DFT results

[optB86b-vdW] LiCaBi [Pnma]: theoretical density = 5.56 g/cm³, formation energy with respect to competing phases = -84 meV/atom
[HSE06] BaSrMgP2 [Cmc21]: computed minimum direct energy gap = 1.83 eV
[optB86b-vdW] Zr4ON3 [Pm-3m]: theoretical density = 7.35 g/cm³, formation energy with respect to competing phases = 78 meV/atom, electronic DOS g(E_F) = 0.37 per eV per atom
[r²SCAN+U] SrCoF6 [R-3m]: average volume per atom = 12 Å³ per atom